- HCOOH* dissociation to CHOH* + O* on CH2CHCH2/Ru(0001) with 2.9 CH2CHCH2 species/nm², 1.02 nm² of surface per periodic cell: harmonic transition-state theory on optB88-vdW//rev-vdW-DF2 (remark: the same calculation in rev-vdW-DF2 missed its lab check on clean surfaces' barriers; an adsorbed state may be short-lived) log10(k_rev/s⁻¹) at 300 °C, per site at unit coverages 4.1
- SiH4* dissociation to SiH3* + H* on the Ru/Si termination of CsCl-type RuSi(110), Cl-precovered at 8.2 nm⁻², 0.97 nm² of surface per periodic cell: harmonic transition-state theory on rev-vdW-DF2 (remark: this method missed its lab check on clean surfaces' barriers; the surface itself rearranges; the layer rearranges into a lower form than its reference; the layer has a lower arrangement that the search missed; the layer rearranges into a higher form than its reference, and a lower one may exist; the search may have missed a lower arrangement of the layer) log10(k_rev/s⁻¹) at 300 °C, per site at unit coverages 10.7
- reaction Al(CH3CH(CH2)CH3)2(Cp)* → Al(CH3CH(CH2)CH3)(Cp)* + CH3CH(CH2)CH3* on Al-terminated D023-ZrAl3(110): harmonic transition-state theory on RPBE//rev-vdW-DF2 log10(k_rev/s⁻¹) at 300 °C, per site at unit coverages 4.9, log10 of the reactive sticking probability at 300 °C -11.6
- *NH3 + *O → *NH2 + *OH on the mixed Si/Ti-terminated Ti5Si3(0001) surface: harmonic transition-state theory on optB88-vdW//rev-vdW-DF2 (remark: the same calculation in rev-vdW-DF2 missed its lab check on barriers; the program warned about an electronic state) log10(k_rev/s⁻¹) at 300 °C, per site at unit coverages 3.6
- the reaction Al(CH3)3* → Al(CH3)2* + CH3* on Al-terminated RuAl(100) precovered with 1.9 chd per nm², 1.61 nm² cell, chd: 1,3-cyclohexadiene: harmonic transition-state theory on rev-vdW-DF2 (remark: this method missed its lab check on clean surfaces' barriers; the program warned about an electronic state) log10(k_rev/s⁻¹) at 300 °C, per site at unit coverages 7.0
- reaction NiCp2* → Ni(cyclo[CCHCHCHCH])(Cp)* + H* on Ni(111): harmonic transition-state theory on RPBE//rev-vdW-DF2 (remark: an adsorbate's ring lies on the surface, and has nearly left its metal) log10(k_rev/s⁻¹) at 300 °C, per site at unit coverages -5.0
- the reaction Ti(CH3NCH2)(N(CH3)2)2(Cp)* → Ti(N(CH3)2)2(Cp)* + CH3NCH2* on Si/Ti-terminated C54-TiSi2(131) (axes a < b < c): harmonic transition-state theory on RPBE//rev-vdW-DF2 (remark: the barrier may be too low, as DFT didn't follow the whole path; an earlier saddle may be higher) log10(k_rev/s⁻¹) at 300 °C, per site at unit coverages -5.8
- the reaction HCl* → Cl* + H* on Si-terminated tetragonal WSi2(112) precovered with 7.2 N per nm², 1.24 nm² cell: harmonic transition-state theory on rev-vdW-DF2 (remark: this method missed its lab check on clean surfaces' barriers; the surface itself rearranges; the saddle has no imaginary mode on a rigid slab) log10(k_rev/s⁻¹) at 300 °C, per site at unit coverages -3.3
- step Si3H8* → SiH3SiH2* + SiH3* on the (111) surface of NiSi, Ni/Si-terminated, precovered with 0.6 iPr-dad per nm², 1.54 nm² cell, iPr-dad: 1,4-diisopropyl-1,4-diazabutadiene: harmonic transition-state theory on RPBE//rev-vdW-DF2 (remark: a lower path, on which other bonds change too, may exist) log10(k_rev/s⁻¹) at 300 °C, per site at unit coverages -8.1, log10 of the probability of reaction per impinging gas molecule at 300 °C, provided the layer does not block it -15.9
- reaction RhCp(CO)2* + O* → Rh(CO)2* + cyclo[CH(O)CHCHCHCH]* on Rh(100): harmonic transition-state theory on rev-vdW-DF2 (remark: this method missed its lab check on barriers; the path's real top is probably higher; only an estimate, as no saddle converged) log10(k_rev/s⁻¹) at 300 °C, per site at unit coverages 3.7
- the reaction SiH2I2* → SiH2I* + I* on Si-terminated NbSi2(10-12) precovered with 7.8 CH3 per nm², 1.53 nm² cell: harmonic transition-state theory on rev-vdW-DF2 (remark: this method missed its lab check on clean surfaces' barriers; the surface itself rearranges; an adsorbed state may be short-lived; the saddle has no imaginary mode on a rigid slab; the layer rearranges into a higher form than its reference, and a lower one may exist; may include a further rebuilding of the surface; an earlier saddle may be higher) log10(k_rev/s⁻¹) at 300 °C, per site at unit coverages -2.3
- cleavage of SiH2I2* into SiHI2* + H* on a Mo3Si(110) slab terminated by Si and pre-covered by 3.0 CO per nm², 1.35 nm² of surface per periodic cell: harmonic transition-state theory on r2SCAN+rVV10//rev-vdW-DF2 (remark: the same calculation in rev-vdW-DF2 missed its lab check on clean surfaces' barriers) log10(k_rev/s⁻¹) at 300 °C, per site at unit coverages 10.2, log10 of the probability of reaction per impinging gas molecule at 300 °C, provided the layer does not block it 0.0
- NH3* + Br* → NH2* + HBr* on Mo(321) (6.3 Br/nm² precoverage), 1.11 nm² of surface per periodic cell: harmonic transition-state theory on rev-vdW-DF2 (remark: this method missed its lab check on clean surfaces' barriers) log10(k_rev/s⁻¹) at 300 °C, per site at unit coverages 7.9
- the reaction Co(CH2CHCH2)(CO)3* + H* → Co(CO)3* + CH3CHCH2* on Co/Si-terminated CoSi2(110): harmonic transition-state theory on RPBE//rev-vdW-DF2 (remark: the path may rise further; only an estimate, as no saddle converged) log10(k_rev/s⁻¹) at 300 °C, per site at unit coverages -13.3
- reaction Ni(tmeda)(C2H5)Cl* → Ni(tmeda)Cl* + C2H5* on Al-terminated NiAl(100), tmeda: tetramethylethylenediamine: harmonic transition-state theory on RPBE//rev-vdW-DF2 (remark: no saddle, as the path falls straight to the products) log10(k_rev/s⁻¹) at 300 °C, per site at unit coverages -8.6
- dissociative step O2* → 2 O* on the Ir(111) slab precovered to 2.5 Me-amd nm⁻², 1.61 nm² cell, Me-amd: N,N'-dimethylacetamidinate: harmonic transition-state theory on rev-vdW-DF2 (remark: this method missed its lab check on clean surfaces' barriers) log10(k_rev/s⁻¹) at 300 °C, per site at unit coverages -5.7